Simulation summary

Compound  Symmetry  System  Method  Cleaving energy [J/m²]
Se₂Te₂TiV  Pm  free-standing 2D crystal, 2 layers  PBE+D3(BJ)  0.63
BiSbSe₄Sn  R3m  free-standing 2D crystal, 2 layers  rVV10  0.42
AlCl3  C2/m  sheet, 1 layer  PET-MAD-S 1.6+D3(BJ) (machine-learned potential)  0.21
1T-hafnium diselenide  P3̄m1  free-standing 2D crystal, 3 layers  PET-OMat-S+D3(BJ) (machine-learned potential)  0.44